Calculated properties

MoReNb4 in No. 10
functional: r2SCAN
density of states N(E) averaged over approximately EF ± 0.4 eV: 0.624 states/eV per atom

NiPt4Fe3 in No. 51
functional: r2SCAN
density of states N(E) averaged over approximately EF ± 0.4 eV: 0.620 states/eV per atom
spin polarization near EF: -48.08 %
largest on-site spin moment: 3.367 Bohr magnetons

YSc2Zn in P4mm, neutral H interstitial, 32-atom cell
functional: HSE06
density of states N(E) averaged over approximately EF ± 0.4 eV: 0.920 states/eV per atom

In3AlN2P2 in Pmm2, neutral P-on-Al antisite, 32-atom cell
functional: HSE06
density of states N(E) averaged over approximately EF ± 0.4 eV: 0.024 states/eV per atom

Sn2SiGe2 in No. 1, neutral Si vacancy defect (next to 3 Ge and 1 Sn), supercell of 30 atoms
functional: HSEsol
density of states N(E) averaged over approximately EF ± 0.4 eV: 0.141 states/eV per atom

Rh2Al2Ge in P-3m1
functional: HSE06
density of states N(E) averaged over approximately EF ± 0.4 eV: 0.326 states/eV per atom

Cu2Rh3Y in No. 191, neutral Y vacancy defect, supercell of 36 atoms
functional: HSEsol
density of states N(E) averaged over approximately EF ± 0.4 eV: 0.700 states/eV per atom

Ga3NiLa4 in No. 25
functional: vdW-DF2
density of states N(E) averaged over approximately EF ± 0.4 eV: 1.047 states/eV per atom

Ga7Fe5Zr in No. 5, neutral Ga vacancy defect (next to 6 Fe, 7 Ga and 1 Zr), supercell of 26 atoms
functional: WC
density of states N(E) averaged over approximately EF ± 0.4 eV: 0.608 states/eV per atom
spin polarization near EF: -23.64 %
total magnetization of the cell: 17.8 Bohr magnetons
largest on-site spin moment: 2.230 Bohr magnetons

InZn2Ca2 in No. 127, substitutional Ag impurity at the In site, 1 in every 6 substituted
functional: PBEsol
density of states N(E) averaged over approximately EF ± 0.4 eV: 0.600 states/eV per atom

YIrGa in Pnma
functional: r2SCAN+SOC
density of states N(E) averaged over approximately EF ± 0.4 eV: 0.571 states/eV per atom

Pt2TaSSe5 in No. 156
functional: LDA
density of states N(E) averaged over approximately EF ± 0.4 eV: 0.288 states/eV per atom

MoTi4C4N in No. 166, substitutional Bi impurity at the Mo site, 1 in every 4 substituted
functional: r2SCAN+SOC
density of states N(E) averaged over approximately EF ± 0.4 eV: 0.330 states/eV per atom

Ge5Si2C9 in No. 1, substitutional Sb impurity at the Ge site (site 2 of 5), 1 in every 15 substituted
functional: GFN1-xTB (tight binding)
remark: doubtful: it relaxed to a cell whose proportions differ from the given one's by over 8%
density of states N(E) averaged over approximately EF ± 0.4 eV: 0.185 states/eV per atom

Al2RhRu in No. 225, neutral Rh vacancy defect, supercell of 32 atoms
functional: AM05
density of states N(E) averaged over approximately EF ± 0.4 eV: 0.396 states/eV per atom

In5NiY3 in No. 157
functional: r2SCAN
density of states N(E) averaged over approximately EF ± 0.4 eV: 0.354 states/eV per atom

cubic perovskite NbBaO3 in No. 221, substitutional W impurity at the Nb site, 1 in every 7 substituted
functional: LDA (VWN)
density of states N(E) averaged over approximately EF ± 0.4 eV: 0.260 states/eV per atom

TiMo7 in R-3m
functional: r2SCAN+SOC
density of states N(E) averaged over approximately EF ± 0.4 eV: 0.506 states/eV per atom

CoIrRu2 in No. 187, substitutional Ni impurity at the Ir site, 12.5% Ni substitution
functional: PBEsol
density of states N(E) averaged over approximately EF ± 0.4 eV: 1.111 states/eV per atom
spin polarization near EF: 0.74 %
total magnetization of the cell: 6.839 Bohr magnetons
largest on-site spin moment: 0.944 Bohr magnetons

CsCl-type RuV, substitutional Cu impurity at the vanadium site, 6.25% Cu substitution
functional: r2SCAN
density of states N(E) averaged over approximately EF ± 0.4 eV: 1.225 states/eV per atom

Sc2Ir5P2 in P4/mmm
functional: N12
density of states N(E) averaged over approximately EF ± 0.4 eV: 0.392 states/eV per atom

Fe6NiPtN2 in Fm-3m
functional: r2SCAN
density of states N(E) averaged over approximately EF ± 0.4 eV: 0.723 states/eV per atom
spin polarization near EF: -76.28 %
GH: 63.36 GPa
Young's modulus E in the Hill approximation: 172.9 GPa
largest on-site spin moment: 2.799 Bohr magnetons
Fe3PtN–Fe3NiN mixing energy (Pm-3m endmembers as reference): 4.763 meV/atom

Sn2Au9Ba3 in No. 12, neutral Ba vacancy defect (18-fold site), supercell of 28 atoms
functional: r2SCAN+SOC
density of states N(E) averaged over approximately EF ± 0.4 eV: 0.369 states/eV per atom

BiPd5Se in No. 123, substitutional Pb impurity at the Bi site, 1 in every 4 substituted
functional: HSE06
remark: doubtful: the average over energy may be far from the value at the Fermi level itself, and can even change the other way
density of states N(E) averaged over approximately EF ± 0.4 eV: 0.448 states/eV per atom